Calculated properties

NaBa4Ga2B8O18Br3 (space group #102) / DFT (r2SCAN) / D_calc 4.25 g/cc
Li5VO(PO4)2 (space group #72) / r2SCAN+U / D_calc 2.92 g/cc
La2Bi4O9 (space group #165) / DFT (r2SCAN) / D_calc 8.31 g/cc
In5Bi2Te (space group #8) / r2SCAN+rVV10 / D_calc 8.02 g/cc
Cu2O (space group #11) / DFT (r2SCAN) / D_calc 6.35 g/cc; vs observed: Cu2O (Pn-3m): density = 6.14 g/cm³ (298 K)
La2MgPd4Sn3 (space group #115) / DFT (r2SCAN) / D_calc 8.00 g/cc
Mn3Nb(PO4)6 (space group #146) / r2SCAN+U / D_calc 3.25 g/cc
La2NiGeO6 (space group C2/m) / r2SCAN+U / D_calc 7.13 g/cc